Computed values

clean platinum (111) surface, reaction MoO2(acac)2 → MoO(acac)2* + O* (MoO2(acac)2 = bis(acetylacetonato)dioxomolybdenum), 1.67 nm² supercell by RPBE//r²SCAN+rVV10 (remark: r2SCAN+rVV10 missed its lab check on barriers; a higher saddle may lie on the way; an unconfirmed saddle; its electronic state is in doubt) → activation barrier from the adsorbed state 0.31 eV, energy of the transition state with respect to the separated reactants 2.24 eV
amorphous SiO$_{2}$ film surface with an areal OH density of 4.1/nm², Co(CO)3(NO) adsorbed on a full inhibitor layer of (dimethylamino)trimethylsilane (bound by SiMe3(NMe2) + H* → SiC3H9* + C2H7N; 2.8 per nm²), less one molecule per cell,, 1.45 nm² supercell by r²SCAN+rVV10 (remark: not checked against measurements; one patch of a glass that a learned potential made; the slab has a lower form) → molecular E$_{ads}$, negative for exothermic adsorption -0.61 eV
amorphous HfO$_{2}$ film surface with an areal OH density of 6.7/nm², reaction O-H* + GaMe3 → O-GaMe2* + CH4 (GaMe3 = trimethylgallium) at a full inhibitor layer of butanethiol (bound by BuSH + OH* → C4H9S* + H2O; 3.3 per nm²), less one molecule per cell,, 1.19 nm² supercell by r²SCAN+rVV10 (remark: one patch of a glass that a learned potential made) → q$_{Bader}$ of the reacting H atom at the transition state 0.44 e, q$_{Bader}$ of the reacting Ga atom at the transition state 1.47 e, q$_{Bader}$ of the reacting C atom at the transition state -0.49 e
bare TiN(100), reaction [CH3O3S]* + Ru(tmm)(CO)3 → [CH3O3S]Ru(tmm)(CO)2* + CO (Ru(tmm)(CO)3 = tricarbonyl(trimethylenemethane)ruthenium) at a full inhibitor layer of methanesulfonic acid (bound by MeSO3H → CH3SO3* + ½ H2; 5.6 per nm²), 1.78 nm² cell by optB88-vdW//r²SCAN+rVV10 (remark: not checked against measurements) → energy of the transition state with respect to the separated reactants 1.25 eV, reaction energy from the separated reactants to the adsorbed products 0.96 eV, reaction energy from the separated reactants to the separated products 1.16 eV
H/Si(100)-(2×1) at one H per dimer atom, reaction MoO2(acac)2 → MoC10H14O5* + O* (MoO2(acac)2 = bis(acetylacetonato)dioxomolybdenum), 2.36 nm² supercell by r²SCAN+rVV10 (remark: other bonds change too) → length of the new O-Si bond in the product (shorter of two) 1.70 Å, length of the new O-Si bond in the product (longer of two) 1.71 Å
bare W(110), reaction MoCl5 → MoCl5* (between the inhibitors) at a full inhibitor layer of pinacolborane (bound by HBpin → BC6H12O2* + ½ H2; 2.7 per nm²), 1.48 nm² cell by r²SCAN+rVV10 (remark: not checked against measurements; the inhibitors move aside, over an unknown barrier) → reaction energy from the separated reactants to the adsorbed products -3.41 eV
Ru(0001), with a quarter layer of O in hcp hollows (2×2), reaction [C6H5N]H* + Hf(NMe2)4 → [C6H5N]Hf(NMe2)3* + HNMe2 (Hf(NMe2)4 = tetrakis(dimethylamido)hafnium) at a full inhibitor layer of aniline (bound by aniline → C6H6N* + ½ H2; 4.0 per nm²), 1.76 nm² cell, gas at 10 Pa by transition-state theory on rev-vdW-DF2//r²SCAN+rVV10 (remark: not checked against measurements; from a constrained structure, not a true saddle; with estimated vibrations) → log10[k(250 °C)/s⁻¹] for the adsorbed precursor state reacting -32.1
Co native oxide surface model: wurtzite CoO(0001), 5.7 OH/nm², all bridging, reaction C4H12NOSi* + H* → C4H13NOSi at a full inhibitor layer of bis(dimethylamino)dimethylsilane (bound by SiMe2(NMe2)2 + H* → SiC4H12N* + C2H7N; 2.8 per nm²), 1.40 nm² supercell by HSE06-D3(BJ)//r²SCAN+rVV10 (remark: r2SCAN+rVV10 missed its lab check on layers' densities and losses) → reaction energy with products adsorbed 1.74 eV, reaction energy to the separated products 2.92 eV, energy of desorption of the volatile product 1.17 eV